crystal & system & theory & remark & result \\
\hline
alpha-cristobalite SiO2 (101) surface carrying 4.9 × 10¹⁴ single silanols/cm² & band of the antisymmetric deformation of CH3 bonded to In (4 modes per cell) at the reacting site after the step Hf-O-H* + InMe3 → Hf-O-InMe2* + CH4 (earlier: HfCl4 binds at O-H and loses Cl as HCl, then H2O replaces the grafted group's Cl with OH, releasing HCl (three times)), in-plane cell area of 1.6 nm² & DFT-PBEsol & not checked against measurements; noisy force constants; the product may have lower forms; rough, from few k-points & in-plane infrared intensity Ix + Iy per cell 3.9 km/mol \\
H-passivated Si(110) surface with one H bonded to each top-layer Si & band of the bend of SiH bonded to three Si (4 modes per cell) at the reacting site after the step Si-H* + SiMe3(NMe2) → Si-SiMe3* + HNMe2, in-plane cell area of 1.3 nm² & r2SCAN+rVV10 & not checked against measurements; the product may have lower forms & infrared band strength per cell for out-of-plane polarisation 1.3 km/mol \\
bare Rh(111) surface & band of the rock of CH3 bonded to C (mixed with the wag of CH2 bonded to C and Zn; the 2nd highest in wavenumber of 4 such; one mode per cell) at the reacting site after the step ZnEt2 → ZnEt* + Et*, in-plane cell area of 1.0 nm² & rev-vdW-DF2 & not checked against measurements; the product may have lower forms & infrared band strength per cell for out-of-plane polarisation 57 km/mol \\
bare α-Al2O3(0001) & band of the umbrella of CH3 bonded to Si (3 modes per cell) at the reacting site after the step SiMe3Cl → SiMe3* + Cl*, 1.4 nm² cell & r2SCAN+rVV10 & not checked against measurements; other bonds also changed, which the equation doesn't show; the product may have lower forms & infrared band strength per cell for out-of-plane polarisation 21 km/mol \\
NH2/NH-terminated β-Si3N4(0001) (6.0 NH2 nm⁻², 6.0 NH nm⁻²) & band of the C-C stretch of CH3 bonded to C (mixed with the rock of CH3 bonded to C; the 2nd highest in wavenumber of 3 such; 2 modes per cell) at the reacting site after the step N-H* + Mo(NtBu)2(NMe2)2 → N-Mo(NtBu)2(NMe2)* + HNMe2, in-plane cell area of 1.5 nm² & r2SCAN+rVV10 & not checked against measurements; the product may have lower forms & infrared band strength per cell for out-of-plane polarisation 0.5 km/mol \\
bare Al(111) & band of the antisymmetric Ru-C stretch of C bonded to O and Ru (mixed with the skeletal bend at C bonded to three C and Ru; 2 modes per cell) at the reacting site after the step Ru(dmbd)(CO)3 → Ru(dmbd)(CO)2* + CO* (dmbd = 2,3-dimethylbutadiene), 1.1 nm² cell & rev-vdW-DF2 & not checked against measurements; the product may have lower forms & infrared band strength per cell for out-of-plane polarisation 5.7 km/mol \\
bare GaN(10-10) surface with no adsorbates & band of the antisymmetric C-H stretch of CH3 bonded to N (the 2nd highest in wavenumber of 3 such; 12 modes per cell) at the reacting site after the step Hf(NMe2)4 → Hf(NMe2)3* + NMe2*, in-plane cell area of 1.0 nm² & DFT-PBEsol & not checked against measurements; the product may have lower forms; rough, from few k-points & in-plane infrared intensity Ix + Iy per cell 320 km/mol \\
(NH2 + H)/AlN(10-10) at full coverage (one NH2 atop each surface Al, one H atop each surface N) & band of the antisymmetric N-H stretch of hydrogen-bonded NH2 bonded to Al (2 modes per cell) at the reacting site after the step N-H* + N-Hf(NH2)3* → (N)2Hf(NH2)2* + NH3 (earlier: HfCl4 binds at N-H and loses Cl as HCl, then NH3 replaces the grafted group's Cl with NH2, releasing HCl (three times)), in-plane cell area of 0.9 nm² & rev-vdW-DF2 & not checked against measurements; the product may have lower forms & infrared band strength per cell for out-of-plane polarisation 0.4 km/mol \\
hydroxyl-terminated bixbyite Y2O3(111) with 3.1 bridging OH groups per square nanometer & band of the O-H stretch of OH bonded to three Y (one mode per cell) at the reacting site after the step O-H* + MoO2Cl2 → O-MoO2Cl* + HCl, in-plane cell area of 1.9 nm² & rev-vdW-DF2 & not checked against measurements; the product may have lower forms & infrared band strength per cell for out-of-plane polarisation 17 km/mol \\
bare Ru(0001) & band of the bend of CH bonded to two C and Ru (mixed with the bend of CH bonded to two C and two Ru; the 2nd highest in wavenumber of 6 such; one mode per cell) at the reacting site before the step C5H5* → C5H4* + H* (earlier: Cp is adsorbed alone), 1.0 nm² cell & rev-vdW-DF2 & not checked against measurements & infrared band strength per cell for out-of-plane polarisation 0.0 km/mol \\
a-InGaZnO4 (6.9 OH/nm²) & band of the symmetric N-C stretch of CH2 bonded to C and N (mixed with the N-Si stretch of SiH2 bonded to N and O; rock of CH3 bonded to C; the lower in wavenumber of 2 such; one mode per cell) at the reacting site before the step O-SiH2(NEt2)* + H2O → O-SiH2(OH)* + HNEt2 (earlier: SiH2(NEt2)2 binds at O-H and loses NEt2 as HNEt2), in-plane cell area of 1.2 nm² & DFT-PBEsol & not checked against measurements; one small patch, and a learned potential made the glass; rough, from few k-points & in-plane infrared intensity Ix + Iy per cell 0.9 km/mol \\
hydroxylated monoclinic HfO2(-111) with terminal and bridging OH densities of 2.3 and 2.3 nm⁻² respectively & band of the bend of OH bonded to two Hf (one mode per cell) at the reacting site after the step O-MoF5* + H2O → O-MoF4(OH)* + HF (earlier: MoF6 binds at O-H and loses F as HF), in-plane cell area of 1.3 nm² & DFT-PBEsol & not checked against measurements; other bonds also changed, which the equation doesn't show; the product may have lower forms & infrared band strength per cell for out-of-plane polarisation 5.0 km/mol \\
H-passivated Ge(111) surface with one H bonded to each top-layer Ge & band of the symmetric Si-C stretch of CH3 bonded to Si (one mode per cell) at the reacting site after the step Ge-H* + SiMe3(NMe2) → Ge-SiMe3* + HNMe2, in-plane cell area of 1.2 nm² & rev-vdW-DF2 & not checked against measurements; the product may have lower forms & infrared band strength per cell for out-of-plane polarisation 6.1 km/mol \\
uncovered rutile SnO2(110) slab & band of the symmetric Mo-O stretch of O bonded to Mo and two Sn (one mode per cell) at the reacting site after the step MoO2Cl2 → MoO2Cl* + Cl*, in-plane cell area of 1.3 nm² & r2SCAN+rVV10 & not checked against measurements; the product may have lower forms & infrared band strength per cell for out-of-plane polarisation 52 km/mol \\
bare W(110) & band of the antisymmetric W-O stretch of O bonded to Mo and three W (one mode per cell) at the reacting site after the step MoO2Cl* → MoO2* + Cl* (earlier: MoO2Cl2 dissociates at its bond to Cl), 1.1 nm² cell & rev-vdW-DF2 & not checked against measurements; other bonds also changed, which the equation doesn't show; the product may have lower forms & infrared band strength per cell for out-of-plane polarisation 0.1 km/mol \\
bare InP(110) & band of the symmetric C-H stretch of CH3 bonded to N (one mode per cell) at the reacting site after the step SiMe3(NMe2) → SiMe3* + NMe2*, 1.5 nm² cell & DFT-PBEsol & not checked against measurements; the product may have lower forms & infrared band strength per cell for out-of-plane polarisation 0.9 km/mol \\
zinc-blende ZnS(110), with one H2S for each top Zn, a third of them split into SH and H & band of the wag of SH2 bonded to Zn (the lower in wavenumber of 2 such; one mode per cell) at the reacting site before the step S-H* + MoO2Cl2 → S-MoO2Cl* + HCl, 1.2 nm² cell & DFT-PBEsol & not checked against measurements; rough, from few k-points & in-plane infrared intensity Ix + Iy per cell 3.2 km/mol \\
bare Ir(111) surface & band of the symmetric C-H stretch of CH3 bonded to Ir (one mode per cell) at the reacting site after the step Pt(MeCp)Me3 → Pt(MeCp)Me2* + Me*, in-plane cell area of 1.0 nm² & rev-vdW-DF2 & not checked against measurements; other bonds also changed, which the equation doesn't show; the product may have lower forms & infrared band strength per cell for out-of-plane polarisation 3.0 km/mol \\
bare Mo(110) surface & band of the umbrella of CH3 bonded to Si (one mode per cell) at the reacting site after the step SiMe3(NMe2) → SiMe3* + NMe2*, in-plane cell area of 1.1 nm² & DFT-PBEsol & not checked against measurements; the product may have lower forms & infrared band strength per cell for out-of-plane polarisation 1.8 km/mol \\
hydroxylated h-La2O3(0001) (10.0 OH nm⁻²) & band of the antisymmetric Si-C stretch of CH3 bonded to Si (mixed with the rock of CH3 bonded to Si; 2 modes per cell) at the reacting site after the step O-H* + SiMe3(NMe2) → O-SiMe3* + HNMe2, in-plane cell area of 1.2 nm² & DFT-PBEsol & not checked against measurements; one of several forms of this termination; the product may have lower forms & infrared band strength per cell for out-of-plane polarisation 0.1 km/mol \\